- Cr2Ir2Co2GaSi (P-4m2): DFT (LDA) lowest ω_opt(Γ) (< 0 if imaginary) 86.08 1/cm
- LiAuF2 (R-3m): DFT-PBEsol computed energy gap 0.89 eV
- indium fluoride (InF3) (R-3c), (0001) in-plane biaxial strain of -2%: DFT-r2SCAN (remark: doubtful) hole effective mass (harmonic mean over directions) 3.492 m_e
- CoRu (P-3m1), same cell size and shape as CoFe: DFT (LDA) N(E) within ~0.4 eV of EF 1.602 states/eV per atom, spin polarization near the Fermi level -23.30 %, largest on-site spin moment 0.833 μ_B